Simulation summary

Sr2Bi2S5 (C2/m) / r²SCAN+D3(BJ)-ATM (remark: doubtful: it includes the strain energy of another functional's geometry) / energy of formation -1.32 eV/atom
Ba₂CoZnO₂Se₂ (P3m1) / PBEsol (remark: not the ground state) / lowest optical phonon at the zone centre (negative if imaginary) 50.70 cm⁻¹